Simulation summary

- baddeleyite-type hafnium dioxide, Sc–vacancy defect pair (ScHf–VO), q = +2, S = 1/2, 3-fold coordinated O site with a mean Hf–O distance of 2.08 Å, approximate C1 symmetry: hybrid DFT (HSE06) total net spin on hafnium atoms -0.02 electrons, total net spin on oxygen atoms 1.03 electrons, total net spin on scandium atoms -0.01 electrons
- HfZrO4 [Pc], W on Hf's site next to Y on Hf's site, polar orthorhombic phase, Hf and Zr in alternate (001) planes, charge 0, spin 1/2, about C1 symmetry: DD-PBE0 on HSE06 geometries total net spin on hafnium atoms 0.00 electrons, total net spin on oxygen atoms 0.22 electrons, total net spin on tungsten atoms 0.74 electrons, total net spin on yttrium atoms 0.00 electrons, total net spin on zirconium atoms 0.03 electrons